Calculated properties

When La₄AuBr₅ in No. 12 is calculated with HSEsol, the density of states within about 0.4 eV of the Fermi level is 0.405 states/eV per atom.